According to PBE+D3(BJ), tetragonal MgSnO₂ (I4mm) has an a of 3.847 Å, a unit-cell parameter c of 9.207 Å, a density ρ of 4.266 g/cm^3 and a mean nearest-neighbour distance of 2.064 Å.
According to DFT (PBE), monoclinic Sc₃InN₄ (C2/m) ((001)-plane biaxial strain: -1.5%) has an a of 10.50 Å, a lattice constant b of 3.185 Å, a unit-cell parameter c of 5.631 Å, a density ρ of 5.461 g/cm^3, a mean nearest-neighbour distance of 2.224 Å and a minimum first-shell distance around N of 2.203 Å.
According to DFT (r2SCAN), orthorhombic VWO₅ (Pmn2₁) ((001)-plane biaxial strain: +2.4%) has an a of 3.890 Å, a lattice constant b of 4.007 Å, a unit-cell parameter c of 11.95 Å, a density ρ of 5.610 g/cm^3, a mean nearest-neighbour distance of 1.786 Å and a minimum first-shell distance around W of 1.749 Å.
According to rev-vdW-DF2, trigonal W₂MoNbS₈ (P3m1) (under 4 GPa pressure) has an a of 3.171 Å, a unit-cell parameter c of 23.52 Å, a density ρ of 6.591 g/cm^3, a mean nearest-neighbour distance of 2.416 Å and a ⟨d⟩ from the S site to its 3 NNs of 2.416 Å.
At the DFT (PBE) level, orthorhombic TaW (Cmmm) shows an a of 3.239 Å, a lattice constant b of 4.615 Å, a unit-cell parameter c of 4.555 Å, a density ρ of 17.79 g/cm^3, a mean nearest-neighbour distance of 2.795 Å and a minimum first-shell distance around Ta of 2.795 Å.
At the PBE+U level, Gd2Cr3Co14 (R-3m) shows an a of 8.326 Å and a unit-cell parameter c of 12.05 Å.
According to DFT (PBE), monoclinic HZO (P2₁) has an a of 5.175 Å, a lattice constant b of 5.228 Å, a unit-cell parameter c of 5.365 Å, a density ρ of 7.747 g/cm^3, a mean nearest-neighbour distance of 2.091 Å and a lattice parameter β (conventional cell) of 99.66 °.
According to PBE+D3(BJ), W2SSe3 (P-6m2) has an a of 3.247 Å, a unit-cell parameter c of 25.26 Å, a density ρ of 9.165 g/cm^3, a mean nearest-neighbour distance of 2.495 Å, a minimum first-shell distance around S of 2.420 Å and a longest S–X distance (X = first-shell neighbor) of 2.420 Å.
According to DFT (PBEsol), a free-standing 2D crystal of Fe₂STe (in-plane uniaxial ε = +4.8%, ⊥ shortest lattice translation) (remark: doubtful) has an a of 3.609 Å, a lattice constant b of 7.483 Å, a mean nearest-neighbour distance of 2.207 Å, a thickness between the outermost atoms of 3.196 Å, a minimum first-shell distance around S of 2.125 Å and a longest S–X distance (X = first-shell neighbor) of 2.148 Å.
At the DFT (PBE) level, trigonal CdHgZn₂Se₄ (P3m1) ((112̄0)-plane biaxial strain: +2%) shows an a of 4.263 Å, a unit-cell parameter c of 14.22 Å, a density ρ of 5.745 g/cm^3, a mean nearest-neighbour distance of 2.562 Å, a minimum first-shell distance around Hg of 2.687 Å and a longest Hg–X distance (X = first-shell neighbor) of 2.708 Å.
According to DFT (PBE), trigonal GeSi₅ (P3m1) (under 3 GPa pressure) has an a of 3.856 Å, a unit-cell parameter c of 18.85 Å, a density ρ of 2.916 g/cm^3, a mean nearest-neighbour distance of 2.348 Å, a minimum first-shell distance around Ge of 2.373 Å and a longest Ge–X distance (X = first-shell neighbor) of 2.395 Å.
In the lab, Hf2S (P63/mmc) at ambient pressure shows a density of 11 g/cm³ (x-ray). In the lab, Hf2S (anti-2Ha-NbS2 type, P63/mmc) at ambient pressure shows a = 3.37, c = 11.79 Å. At the DFT (PBE) level, Hf2S (P63/mmc) (at 4 GPa) shows an a of 3.345 Å, a unit-cell parameter c of 11.72 Å, a density ρ of 11.38 g/cm^3, a mean nearest-neighbour distance of 2.605 Å, a minimum first-shell distance around Hf of 2.605 Å and a longest Hf–X distance (X = first-shell neighbor) of 2.605 Å.